Simulation summary

| crystal | space group | system | functional | log₁₀ Dtr of Mg (or upper bound) at 1200 K for a vacancy fraction of 2% on its sublattice (universal-potential MD) [cm²/s] | log10 partial ionic conductivity of magnesium at 1200 K with 2% of Mg sites unoccupied (MD with a universal ML force field, value or upper bound) [S/cm] | activation energy for Mg diffusion with 2% Mg vacancies from MD with a universal potential [eV] |
|---|---|---|---|---|---|---|
| Mg₂Ge₃O₈ | #212 | element: Mg, temperature: 1200, vacancies: 2 | PET-MAD, by classical dynamics | -6.43 | -1.23 | 0.43 |